Simulation summary

Task: estimate the GGA-PBEsol result for GeSSe (Cc).
Answer: density 4.032 g/cm³ and mean distance to the nearest neighbour 2.279 Å
Experimentally, GeSSe (β) has a density of 3.6 g/cm³ (phase obtained by shock compression).

Q: What does GGA-PBEsol give for HgSnSeTe (P4/mmm)?
A: The density is 8.173 g/cm³, the mean distance to the nearest neighbour is 2.950 Å, the lattice constant a is 4.173 Å, the lattice constant c is 6.137 Å and the mean distance from the Hg site to its 6 nearest neighbours is 2.990 Å.

Task: estimate the GGA-PBEsol result for CuCo2Ni (P-6m2).
Answer: density 9.372 g/cm³, mean distance to the nearest neighbour 2.438 Å, lattice constant a 2.459 Å, lattice constant c 8.127 Å and mean distance from the Cu site to its 12 nearest neighbours 2.492 Å

Q: What does GGA-PBEsol give for Nb2CrSi6 (C222)?
A: The density is 5.535 g/cm³, the mean distance to the nearest neighbour is 2.501 Å, the lattice constant a is 4.625 Å, the lattice constant b is 8.162 Å, the lattice constant c is 6.459 Å and the mean distance from the Cr site to its 10 nearest neighbours is 2.612 Å.